DFT results

| Compound | System | Theory | Remark | Adsorption energy E_ads of the reactant (negative = exothermic) [eV] | Energy of the separated products relative to the separated reactants [eV] | Reaction energy ΔE from non-interacting reactants to adsorbed products, desorption not included [eV] | E_des of the gas-phase product [eV] |
|---|---|---|---|---|---|---|---|
| (101) face of α-cristobalite (SiO2) bearing 4.9 single silanols (≡Si–OH) per square nanometre | reaction O-SiHMe2* + NH3 → O-SiMe2(NH2)* + H2 (co-reactant's ligand exchange; following O-H* + SiH2Me2 → O-SiHMe2* + H2; the grafted Si is bonded to one O of the surface), simulation box cross-sectional area: 1.63 nm2 | r2SCAN+rVV10 | not checked against measurements | -0.77 | -0.94 | -1.01 | 0.06 |